Computed values

Task: estimate the r2SCAN result for Ti3Nb2Cu5 [#156] (at 10 GPa).
Answer: volume 13.8 Å³/atom